DFT results

With r2SCAN, we obtain for a Ga atom (bonded to 5 O; 3.87 Å from the defect) at an O vacancy holding one H (charge +1; as H on metal; the missing O was bonded to 2 In and 1 Ga; nearest metals In at 2.0 Å, In at 2.2 Å, Ga at 2.9 Å, Ga at 3.1 Å and Zn at 3.2 Å) in low-density amorphous InGaZnO4 (5.53 g/cm³) (remark: such values missed their lab check; a learned potential made the glass) a C_Q(⁷¹Ga) of 23.0 MHz and an asymmetry parameter of the nuclear quadrupole interaction of 0.72.

With HSE06 on r2SCAN geometries, we obtain for a Ga atom (bonded to 4 O at 1.80 to 1.88 Å) in amorphous In-Ga-Zn oxide (In:Ga:Zn = 1:4:1) (defect-free, quenched sample 2) (remark: such values missed their lab check; a learned potential made the glass; the sign means little, as η is near 1) a C_Q(⁷¹Ga) of 14.9 MHz.

Calculations on a Ga atom (bonded to 4 O; 3.35 Å from the defect) at an O vacancy holding one H (charge +1; as H on metal; the missing O was bonded to 1 Ga and 2 Zn; nearest metals Ga at 1.9 Å, Zn at 2.0 Å, Zn at 2.3 Å, In at 3.0 Å and Ga at 3.4 Å) in amorphous oxide with a metal composition of In:Ga:Zn = 5:1:3 with r2SCAN (remark: such values missed their lab check; a learned potential made the glass) yield a C_Q(⁷¹Ga) of 18.6 MHz and an asymmetry parameter of the nuclear quadrupole interaction of 0.10.

Calculations on a Ga atom (bonded to 4 O; 2.79 Å from the defect) at interstitial H (charge -1; as a hydroxyl; nearest metals Ga at 2.4 Å, In at 2.5 Å, Ga at 2.8 Å, Ga at 2.9 Å and In at 3.0 Å) in amorphous oxide with a metal composition of In:Ga:Zn = 1:2:1 with HSE06 on r2SCAN geometries (remark: such values missed their lab check; a learned potential made the glass; it may ionize in a larger cell; metals trap two of the electrons, and in HSE06 such forms are almost never as stable as charge +1; includes a lasting rearrangement of the glass; the sign means little, as η is near 1) yield a C_Q(⁷¹Ga) of 9.5 MHz.